Formula; Space group; System; Theory; Remark; E_surf [J/m2]
zincblende aluminium antimonide; -; (110) slab, 11.0 Å thick film; PBEsol+D3; doubtful: it includes the strain energy of another functional's geometry; 0.79
ordered Zr0.5Ti0.5Si; No. 11; (010) slab, 7.4 Å thick film; PBEsol; doubtful: it includes the strain energy of another functional's geometry; 2.06
Hf2TiMoC4; C2/m; (010) surface, 4.7 Å film; PBE; doubtful: it includes the strain energy of another functional's geometry; 3.31
PtAuSn2 intermetallic; No. 164; (11-20) slab, 8.6 Å thick film; PET-OMAD-S (machine-learned potential); -; 0.97
MnS2 (manganese disulphide); No. 227; (001) slab, 9.3 Å thick film; PBEsol; -; 0.60
Si3C; No. 160; (11-20) slab, 8.2 Å thick film; WC; -; 1.09
WAl5; P6322; (10-10) surface, 12.8 Å film; r2SCAN; -; 2.22
CuPt-ordered In0.5Ga0.5Sb; No. 160; (11-20) slab, 4.5 Å thick film; PET-MAD-S 1.6 (machine-learned potential); -; 0.41
Ni2Al5 intermetallic; No. 166; (11-20) slab, 4.2 Å thick film; MACE-MPA-0 (machine-learned potential); -; 1.27
VNbSe4 (vanadium niobium selenide); No. 65; (100) slab, 4.3 Å thick film; MACE-MPA-0 (machine-learned potential); -; 0.55
C54-titanium disilicide; -; (001) slab, 8.6 Å thick film; PBE+rVV10L; doubtful: it includes the strain energy of another functional's geometry; 2.19
FeBC; No. 186; (10-10) slab, 7.1 Å thick film; PBE; doubtful: the cells may differ in a second way, such as a distortion that only some of them made, so their differences needn't come from the stated change; 2.00